DFT results

oxygen vacancy near the interface between nitrided SiO₂ and the polar faces of 4H-SiC, 0.6 Å into the amorphous SiO2 from interface 2, the C face, (000-1), of 4H-SiC against nitrided SiO2, at a site bonded to 1 C + 1 Si | hybrid DFT (HSE06) (remark: one site in one model) | net spin moment (charge state 0) 0.00 μB | shortest distance across the vacancy, C-Si (charge state 0) 1.96 Å